Calculated properties

Compound & Symmetry & Functional & Elastic stiffness coefficient c11 [GPa] & Elastic stiffness coefficient c12 [GPa] & Elastic stiffness coefficient c44 [GPa] & Direction-averaged Drude plasma frequency [eV] & Orientationally averaged ρλ figure of merit [10⁻¹⁶ Ω m²] \\
\hline
cubic ZnSn2 & #225 & DFT (PBEsol) & 78.61 & 45.82 & -3.63 & 7.436 & 11.06 \\